Computed values

DFT-PBE run on NaO3 (I4/mcm) finished: lattice constant a = 8.203 Å, lattice constant c = 6.079 Å, density = 2.305 g/cm³, mean distance to the nearest neighbour = 1.675 Å, mean distance from Na to its 8 nearest neighbours = 2.589 Å
DFT-PBE run on hcp Au (P63/mmc), (0001) surface, 21.9 Å film finished: density of states within about 0.2 eV of the Fermi level = 0.310 states/eV per atom
DFT-PBE run on F2Sn (001) surface (P4_12_12), 6.3 Å thick film finished: calculated smallest direct gap = 3.099 eV
MS2 run on Al6As3P2Sb (010) surface (Cm), 18.1 Å thick film (remark: doubtful: it includes the strain energy of another functional's geometry) finished: surface energy = 0.98 J/m²
DFT (r2SCAN) run on MoS4Ta (P-6m2), point defect As_S (next to 3 Ta), biaxial ε_∥ = -1.2% on (0001), 6.25% As finished: density of states within about 0.4 eV of the Fermi level = 0.342 states/eV per atom
MACE-MPA-0 (machine-learned potential) run on ordered Ge0.5SiSn0.5C (100) surface (I-4m2), 5.2 Å thick film (remark: doubtful: the cells may differ in a second way, such as a distortion that only some of them made, so their differences needn't come from the stated change) finished: surface energy = 1.10 J/m²
DFT-PBEsol run on Al6AsP2Sb3 (Cm) (remark: doubtful: it includes the strain energy of another functional's geometry) finished: formation energy = -0.26 eV per atom
revPBE run on ordered Si0.5Ge0.5O2 (100) surface (Cmmm), 6.1 Å thick film finished: ionization potential = 7.97 eV
MACE-MPA-0 (machine-learned potential) run on BeNi (P4/mmm), neutral point defect H_i, 32-atom supercell at -0.8% equibiaxial strain parallel to (001), Be-rich growth conditions finished: formation energy = 0.54 eV
DFT (r2SCAN) run on AlAsGa2P2 (P3m1), neutral point defect As_Ga (next to 3 As and 1 P), 24-atom cell, chemical potentials of the pure elements (remark: doubtful: it includes the strain energy of another functional's geometry) finished: formation energy = 2.43 eV
DFT (LDA) run on BaCoO2 (P3121) finished: spin polarisation near the Fermi level = -60.75 %, largest spin moment on one atom = 2.124 μB
DFT-PBEsol run on AlAs3InSc (P3m1), neutral point defect In_i, 24 atoms/cell finished: largest shift of a host atom = 2.196 Å
EAM (force field) run on Ag3Al4 (C2/m), (100) surface, 11.4 Å film finished: surface energy = 1.06 J/m²
DFT-PBEsol run on alpha-NiS (11-20) surface (P6_3/mmc), 3.4 Å thick film finished: density of states within about 0.4 eV of the Fermi level = 1.040 states/eV per atom
DFT (LDA) run on As3Cd4Cs (P4/mmm), point defect Ba_Cs, site fraction 1/4 finished: substitution energy = -0.68 eV
DFT (r2SCAN) run on AsCaO6Sb (P312) finished: hole mass (harmonic mean over directions) = 3.573 m_e, energy of mixing from CaSb2O6 and CaAs2O6 in the P-31m structure = 17.15 meV/atom